Simulation summary

Sc2ZrAl5 (I4/mmm), point defect Zr_i (q = 0), pure-element reservoirs, 32-atom supercell
functional: MS-B86bl
remark: doubtful: it includes the strain energy of another functional's geometry
formation energy: 2.65 eV

Be17Zr2 (R-3m), point defect v_Zr (q = 0), beryllium-rich, 38 atoms/cell
functional: PBEsol
formation energy: 2.71 eV

Hf2Zr2NbS10 (P-3m1), point defect v_S (q = 0) (site 3 of 5), pure-element reservoirs, 45-atom supercell
functional: LDA
remark: doubtful: it includes the strain energy of another functional's geometry
formation energy: 4.18 eV

LaYGaAl (F-43m), point defect La_Y (q = 0), pure-element reservoirs, 32-atom supercell
functional: MS0
remark: doubtful: it includes the strain energy of another functional's geometry
formation energy: 0.24 eV

Ta2Nb5Rh (I4/mmm), point defect v_Rh (q = 0), pure-element reservoirs, 32-atom supercell
functional: PBEsol
formation energy: 4.24 eV

Ba2SrCr2O8 (R3m), point defect v_O (q = 0) (site 4 of 4), pure-element reservoirs, 26-atom supercell
functional: PBEsol
formation energy: 4.56 eV

Ba3ScBi2O9 (P-3m1), neutral Ba vacancy (site 2 of 2), 30-atom cell, from the pure elements
functional: HSE06
remark: doubtful: it includes the strain energy of another functional's geometry
formation energy: 7.19 eV

Hf3Ta3NbC7 (P1), neutral Hf vacancy (site 3 of 3), 28-atom cell, from the pure elements
functional: PBEsol
remark: doubtful: it relaxed to a cell whose proportions differ from the given one's by over 8%
formation energy: 6.72 eV

WMo8Pt3 (P2/m), neutral Pt-on-Mo antisite (site 5 of 5), 24-atom cell, from the pure elements
functional: PET-OMAD-S (machine-learned potential)
formation energy: -0.74 eV

nickel sulfarsenide (P213), point defect v_S (q = 0), pure-element reservoirs, 24-atom supercell
functional: HSE06
remark: doubtful: it includes the strain energy of another functional's geometry
formation energy: 1.81 eV

CsK2InCl6 (R3), point defect v_In (q = 0), pure-element reservoirs, 40-atom supercell
functional: LDA
remark: doubtful: it includes the strain energy of another functional's geometry
formation energy: 7.08 eV

Ga6Al2N5P3 (Pm), neutral Ga vacancy (site 2 of 6), 32-atom cell, from the pure elements
functional: r2SCAN
remark: doubtful
formation energy: 5.35 eV